First-principles data

The (100) surface plane of KBiO2 (#15) (6.4 Å film) was studied in DFT (LDA), where its electron affinity equals 3.10 eV.